Computed values

Crystal; Space group; System; Functional; Result; experimental value
ThMo6Se6S2; R-3; -; r2SCAN+rVV10; E_form -0.95 eV/atom; -
Mo2Au2CO2; P-3m1; -; r2SCAN meta-GGA; E_form -0.90 eV/atom; -
LaTa3O9; P21/m; -; r2SCAN meta-GGA; theoretical VBM–CBM gap 3.67 eV; LaTa3O9 (perovskite): band gap = 3.87 eV
Y6WO12; R-3; -; DD-r2SCANH with spin-orbit coupling; DD-r2SCANH minimum direct gap minus fundamental gap 0.06 eV; -
ScNbSi; I4/mmm; -; r2SCAN meta-GGA; mean atomic volume 18.5 Å^3/atom; -
LiAlGe2P4; I-4; -; the study of doping limits (r2SCAN, against HSE06's band edges); "Fermi-level limit for hole doping, measured upward from the top of the valence band 0.86 eV; n-type pinning energy below the CBM 0.49 eV; lesser of the p-type doping limit above EV and the n-type doping limit below EC 0.49 eV"; -
Ti8Al4CN3; P-3m1; (0001) surface plane; r2SCAN meta-GGA; surface energy per unit area 2.28 J m-2; -
Sr2Ca2Be3(SO4)F12; P1; -; r2SCAN+U, scaled to measurement; photoluminescence (PL) emission energy of divalent manganese from r2SCAN with a Hubbard U correction 2.41 eV; -